Computed values

When Y5AgSn3 (space group P63/mcm) is calculated with DFT-r2SCAN, the μ_0M_s is 0.075 T and the spin polarisation P(EF) is 36 %.
When TlSrFeCl5 (space group C2/c) is calculated with r²SCAN+U+rVV10, the μ_0M_s is 0.19 T.
We ran DFT-r2SCAN on BaSr8Au4 (space group C2/m) and found that its μ_0M_s is 0.009 T and its spin polarisation P(EF) is 3 %.
We ran r²SCAN+U on Mn4O7F (space group P21) and found that its μ_0M_s is 1.32 T and its spin polarisation P(EF) is 100 %.
We ran r²SCAN+U on K4MnO4 (space group P-1) and found that its μ_0M_s is 0.21 T.
We ran r²SCAN+U on huntite-type GdCr3(BO3)4 and found that its μ_0M_s is 0.95 T.
When Ti4CuSnC2 (space group P-6m2) is calculated with DFT-r2SCAN, the μ_0M_s is 0.072 T and the spin polarisation P(EF) is -20 %.
When ZrCo5Si3 (space group P6_3/m) is calculated with DFT-r2SCAN, the μ_0M_s is 0.18 T and the spin polarisation P(EF) is 2 %.
We ran r²SCAN+rVV10 on TlAgPuBr6 (space group P-31c) and found that its μ_0M_s is 0.15 T.
When ZrMnZn17 (space group R3m) is calculated with DFT-r2SCAN, the μ_0M_s is 0.17 T and the spin polarisation P(EF) is -2 %.
When TaMnPd14 (space group P4/mmm) is calculated with DFT-r2SCAN, the μ_0M_s is 0.25 T and the spin polarisation P(EF) is -21 %.
We ran DFT-r2SCAN on ordered Sr0.5Ca0.5Y (space group P4mm) and found that its μ_0M_s is 0.040 T and its spin polarisation P(EF) is -23 %.
When LiCe3(PO4)4 (space group P1) is calculated with r²SCAN+U, the μ_0M_s is 0.039 T.
When Sc7Ni2Te2 (space group Imm2) is calculated with DFT-r2SCAN, the μ_0M_s is 0.034 T and the spin polarisation P(EF) is 9 %.
When Nb2Cr (space group I4/mmm) is calculated with DFT-r2SCAN, the μ_0M_s is 0.078 T and the spin polarisation P(EF) is -34 %.
When PaH3F9 (space group Cc) is calculated with r²SCAN+rVV10, the μ_0M_s is 0.066 T.
We ran DFT-r2SCAN on Y7Pd3 (space group P6_3mc) and found that its μ_0M_s is 0.11 T and its spin polarisation P(EF) is 25 %.
When La4MgIn (space group C2/m) is calculated with DFT-r2SCAN, the μ_0M_s is 0.007 T and the spin polarisation P(EF) is -4 %.
We ran DFT-r2SCAN on Yb5Ge4 (space group Pnma) and found that its μ_0M_s is 0.11 T and its spin polarisation P(EF) is -97 %.
We ran r²SCAN+U on Ca2NiTaO6 (space group P21/m) and found that its μ_0M_s is 0.10 T and its spin polarisation P(EF) is 100 %.
When V5Se8 (space group C2/m) is calculated with DFT-r2SCAN, the μ_0M_s is 0.40 T and the spin polarisation P(EF) is 100 %.
When LiZnF4 (space group P21/c) is calculated with DFT-r2SCAN, the μ_0M_s is 0.18 T.
When Sc7Bi (space group Fm-3m) is calculated with DFT-r2SCAN, the μ_0M_s is 0.18 T and the spin polarisation P(EF) is 13 %.
When Sc5Si2Sb (space group I4/mcm) is calculated with DFT-r2SCAN, the μ_0M_s is 0.16 T and the spin polarisation P(EF) is 46 %.
When ordered Hf2.5Zr2.5Sb3 (space group Amm2) is calculated with DFT-r2SCAN, the μ_0M_s is 0.081 T and the spin polarisation P(EF) is 24 %.
When Ca2PbOsO6 (space group R3) is calculated with DFT-r2SCAN, the μ_0M_s is 0.16 T and the spin polarisation P(EF) is 100 %.
When BaAsTeO6 (space group P312) is calculated with DFT-r2SCAN, the μ_0M_s is 0.057 T and the spin polarisation P(EF) is 58 %.
We ran DFT-r2SCAN on CoZn2Al6 (space group P-62m) and found that its μ_0M_s is 0.039 T and its spin polarisation P(EF) is 12 %.
When K3BaAc2O6 (space group C2/m) is calculated with DFT-r2SCAN, the μ_0M_s is 0.048 T and the spin polarisation P(EF) is -100 %.
We ran DFT-r2SCAN on Co2Te3 (space group R-3c) and found that its μ_0M_s is 0.22 T and its spin polarisation P(EF) is 43 %.
We ran DFT-r2SCAN on Ba4MnPa3O12 (space group Im-3m) and found that its μ_0M_s is 0.21 T and its spin polarisation P(EF) is 100 %.
When CuRhF6 (space group R-3) is calculated with DFT-r2SCAN, the μ_0M_s is 0.25 T.